Simulation summary

- dissociation step *(CH3)2NNH2 → *N(CH3)2 + *NH2 on Cl/Mo(110) with 8.0 Cl atoms per nm² already on the surface, 1.12 nm² cell: rev-vdW-DF2 (remark: this method missed its lab check on clean surfaces' barriers; the barrier may be too high, as the path starts above the reactants' lowest state; the layer rearranges into a higher form than its reference, and a lower one may exist) transition-state energy relative to the gas-phase reactant 0.38 eV, change in transition-state energy from the clean surface, with both energies relative to the gas 1.82 eV